Calculated properties

| compound | symmetry | system | functional | remark | minimum interatomic distance [angstrom] |
|---|---|---|---|---|---|
| Ga5As3Sb2 | C2 | - | PBE | - | 2.497 |
| PdNiSi2 | P21/m | - | PBE | - | 2.292 |
| HfZrTi4N6 | C2/m | - | PBEsol | - | 2.089 |
| Mo6C5 | C2/m | - | PBE | - | 1.997 |
| TiWAl6 | C2/m | - | PBE | - | 2.695 |
| monoclinic BaCa$_5$ intermetallic | C2/m | - | PBE | - | 3.913 |
| monoclinic TiSiGe | P2/c | - | PBEsol | - | 2.490 |
| In6P3Sb2As | Cm | - | PBEsol | - | 2.545 |
| (010)-oriented orthorhombic aluminum hydride AlH$_3$ surface | Pnnm | 7.3 Å thick | PBEsol | - | 1.594 |
| monoclinic tantalum vanadium oxide TaVO$_5$ | P2$_1$/m | - | r2SCAN | - | 1.599 |
| monoclinic Nb$_2$AsP | Pc | - | PBEsol | - | 2.536 |
| monoclinic tantalum niobium nitride Ta$_2$Nb$_3$N$_5$ | C2 | - | PBE | - | 2.224 |
| monoclinic zirconium hafnium oxide ZrHfO$_4$ | P2/c | - | PBEsol | - | 2.048 |
| monoclinic Hg$_3$ZnSe$_2$Te$_2$ | Cm | - | PBEsol | - | 2.527 |
| monoclinic aluminum tantalum oxide AlTaO$_4$ | C2/c | - | PBEsol | - | 1.823 |
| monoclinic FeSiO$_3$ | C2/c | - | PBE | - | 1.629 |
| Ti3GaAl2 | P2/m | - | PBE | - | 2.785 |
| monoclinic hafnium oxide HfO$_2$ | C2/m | - | r2SCAN | - | 1.908 |
| monoclinic RuNiGeSi | P2$_1$ | - | r2SCAN | - | 2.384 |
| monoclinic Ga$_3$AlAs$_3$Sb | Cm | - | PBEsol | - | 2.446 |
| monoclinic zirconium titanium niobium nitride Zr$_2$TiNbN$_4$ | C2/m | - | PBE | - | 2.165 |
| monoclinic barium strontium copper oxide BaSrCuO$_3$ | C2/m | - | PBE | - | 1.934 |
| KAlF4 | I-4m2 | (100) surface, 18.3 Å film | PBE | doubtful | 1.694 |
| monoclinic HfZrCN | P2$_1$/m | - | PBEsol | - | 2.275 |